According to WC, a (001) slab of low cristobalite (SiO₂) (t_film = 8.8 Å) has a valence band maximum below the vacuum level of 8.08 eV. As measured, SiO2 (amorphous) has an ionisation energy of 9.4 eV. According to RPBE, the (001) TiGe₂O₆ surface in C2, #5 (t_film = 11.6 Å) has a valence band maximum below the vacuum level of 8.18 eV. At the HSE06@PBE level, the (010) ordered Hf₀.₅Zr₀.₅O₂ surface in Pc, #7 (t_film = 5.0 Å) shows a valence band maximum below the vacuum level of 8.39 eV. According to PBEsol+D3(BJ), a (0001) slab of sapphire (Al₂O₃) (t_film = 6.6 Å) has a valence band maximum below the vacuum level of 6.99 eV.